Calculated properties

1. InGaSn4 [Immm]: DFT (r2SCAN) modulus of the gallium nuclear quadrupole coupling e²Qq/h 10.5 MHz, highest pure quadrupole resonance frequency of gallium 5.70 MHz, Vzz(Sn) -3.40 ×10²¹ V/m², Sn quadrupolar asymmetry parameter ηQ 0.20
2. MnGa2AsO8 [Cmmm, No. 65]: r2SCAN+U modulus of the gallium nuclear quadrupole coupling e²Qq/h 24.0 MHz, highest pure quadrupole resonance frequency of gallium 12.1 MHz, Vzz(As) 2.14 ×10²¹ V/m², As quadrupolar asymmetry parameter ηQ 0.12, modulus of the arsenic nuclear quadrupole coupling e²Qq/h 16.1 MHz, highest pure quadrupole resonance frequency of arsenic 8.08 MHz
3. BaCaSi2 [Pmc21]: DFT (r2SCAN) modulus of the calcium nuclear quadrupole coupling e²Qq/h 3.20 MHz, highest pure quadrupole resonance frequency of calcium 0.685 MHz
4. PbYCuO3 [Cmcm, No. 63]: DFT (r2SCAN) modulus of the copper nuclear quadrupole coupling e²Qq/h 57.5 MHz, highest pure quadrupole resonance frequency of copper 28.8 MHz
5. Sr2CaPt9 [R-3m, No. 166]: DFT (r2SCAN) modulus of the calcium nuclear quadrupole coupling e²Qq/h 3.54 MHz, highest pure quadrupole resonance frequency of calcium 0.758 MHz
6. LaNiB3O7 [Cmme, No. 67]: r2SCAN+U modulus of the nickel nuclear quadrupole coupling e²Qq/h 28.2 MHz, highest pure quadrupole resonance frequency of nickel 14.1 MHz
7. HfTa2Co9 [R-3m]: DFT (r2SCAN) modulus of the tantalum nuclear quadrupole coupling e²Qq/h 1108 MHz, highest pure quadrupole resonance frequency of tantalum 238 MHz
8. BaPd3Cu2 [P6/mmm]: DFT (r2SCAN) modulus of the palladium nuclear quadrupole coupling e²Qq/h 171 MHz, highest pure quadrupole resonance frequency of palladium 50.1 MHz, Vzz(Cu) -5.50 ×10²¹ V/m², Cu quadrupolar asymmetry parameter ηQ 0.00, modulus of the copper nuclear quadrupole coupling e²Qq/h 29.2 MHz, highest pure quadrupole resonance frequency of copper 14.6 MHz
9. CaInAl [Pnma]: DFT (r2SCAN) modulus of the indium nuclear quadrupole coupling e²Qq/h 70.8 MHz, highest pure quadrupole resonance frequency of indium 11.7 MHz, Vzz(Al) 1.04 ×10²¹ V/m², Al quadrupolar asymmetry parameter ηQ 0.31, modulus of the aluminum nuclear quadrupole coupling e²Qq/h 3.67 MHz, highest pure quadrupole resonance frequency of aluminum 1.08 MHz
10. CsHF3 [P2_1/c, No. 14]: DFT (r2SCAN) modulus of the hydrogen nuclear quadrupole coupling e²Qq/h 0.074 MHz, highest pure quadrupole resonance frequency of hydrogen 0.057 MHz
11. Au2GeSb [Pmmn]: DFT (r2SCAN) modulus of the antimony nuclear quadrupole coupling e²Qq/h 45.7 MHz, highest pure quadrupole resonance frequency of antimony 13.3 MHz
12. ScPd6Ga2 [C2/m, No. 12]: DFT (r2SCAN) modulus of the gallium nuclear quadrupole coupling e²Qq/h 6.32 MHz, highest pure quadrupole resonance frequency of gallium 3.16 MHz
13. C8H9BF5NS [P-1]: r2SCAN+rVV10 modulus of the nitrogen nuclear quadrupole coupling e²Qq/h 2.06 MHz, highest pure quadrupole resonance frequency of nitrogen 1.73 MHz, Vzz(S) 23.7 ×10²¹ V/m², S quadrupolar asymmetry parameter ηQ 0.81, modulus of the sulfur nuclear quadrupole coupling e²Qq/h 39.8 MHz, highest pure quadrupole resonance frequency of sulfur 22.0 MHz
14. BaNi(SeO3)2 [C2/c, No. 15]: r2SCAN+U modulus of the nickel nuclear quadrupole coupling e²Qq/h 61.8 MHz, highest pure quadrupole resonance frequency of nickel 31.0 MHz, Vzz(Se) -31.4 ×10²¹ V/m², Se quadrupolar asymmetry parameter ηQ 0.09
15. CsKLiCl3 [Cmcm]: r2SCAN+rVV10 modulus of the potassium nuclear quadrupole coupling e²Qq/h 1.76 MHz, highest pure quadrupole resonance frequency of potassium 0.939 MHz, Vzz(Li) -0.091 ×10²¹ V/m², Li quadrupolar asymmetry parameter ηQ 0.15, modulus of the lithium nuclear quadrupole coupling e²Qq/h 0.088 MHz, highest pure quadrupole resonance frequency of lithium 0.044 MHz
16. Hf4ZnGa10Al [P4mm, No. 99]: DFT (r2SCAN) modulus of the aluminum nuclear quadrupole coupling e²Qq/h 12.5 MHz, highest pure quadrupole resonance frequency of aluminum 3.75 MHz
17. Li6Gd2UN6 [P-31m, No. 162]: DFT (r2SCAN) modulus of the gadolinium nuclear quadrupole coupling e²Qq/h 404 MHz, highest pure quadrupole resonance frequency of gadolinium 202 MHz, Vzz(N) -0.73 ×10²¹ V/m², N quadrupolar asymmetry parameter ηQ 0.74, modulus of the nitrogen nuclear quadrupole coupling e²Qq/h 0.363 MHz, highest pure quadrupole resonance frequency of nitrogen 0.339 MHz
18. Ac2CdRuO6 [P2_1/c, No. 14]: DFT (r2SCAN) modulus of the ruthenium nuclear quadrupole coupling e²Qq/h 190 MHz, highest pure quadrupole resonance frequency of ruthenium 52.9 MHz
19. magnesium metagermanate (MgGeO3) [P2_1/m, No. 11]: r2SCAN+rVV10 modulus of the germanium nuclear quadrupole coupling e²Qq/h 28.7 MHz, highest pure quadrupole resonance frequency of germanium 4.68 MHz
20. Ca2NiCu3 [P6_3/mmc, No. 194]: DFT (r2SCAN) modulus of the nickel nuclear quadrupole coupling e²Qq/h 11.8 MHz, highest pure quadrupole resonance frequency of nickel 5.91 MHz, Vzz(Cu) -3.16 ×10²¹ V/m², Cu quadrupolar asymmetry parameter ηQ 0.96, modulus of the copper nuclear quadrupole coupling e²Qq/h 16.8 MHz, highest pure quadrupole resonance frequency of copper 9.59 MHz
21. Sr2ZnAsP [P2_1/m, No. 11]: r2SCAN+rVV10 modulus of the arsenic nuclear quadrupole coupling e²Qq/h 39.0 MHz, highest pure quadrupole resonance frequency of arsenic 21.0 MHz, Vzz(P) -4.40 ×10²¹ V/m², P quadrupolar asymmetry parameter ηQ 0.86
22. BaMg2PdGa [P4/mmm]: DFT (r2SCAN) modulus of the palladium nuclear quadrupole coupling e²Qq/h 65.4 MHz, highest pure quadrupole resonance frequency of palladium 19.6 MHz, Vzz(Ga) -14.8 ×10²¹ V/m², Ga quadrupolar asymmetry parameter ηQ 0.00, modulus of the gallium nuclear quadrupole coupling e²Qq/h 61.2 MHz, highest pure quadrupole resonance frequency of gallium 30.6 MHz
23. VMoMnFeAl [R3m]: DFT (r2SCAN) modulus of the molybdenum nuclear quadrupole coupling e²Qq/h 0.227 MHz, highest pure quadrupole resonance frequency of molybdenum 0.068 MHz, Vzz(Mn) -2.38 ×10²¹ V/m², Mn quadrupolar asymmetry parameter ηQ 0.00, modulus of the manganese nuclear quadrupole coupling e²Qq/h 19.0 MHz, highest pure quadrupole resonance frequency of manganese 5.70 MHz
24. Ba3Cu4Al4 [I-43m]: DFT (r2SCAN) modulus of the copper nuclear quadrupole coupling e²Qq/h 14.2 MHz, highest pure quadrupole resonance frequency of copper 7.09 MHz, Vzz(Al) 0.00 ×10²¹ V/m²